Computed values

AgSnTe2 (100) in P4/mmm; r2SCAN+rVV10; surface energy per unit area: 0.46 J m⁻²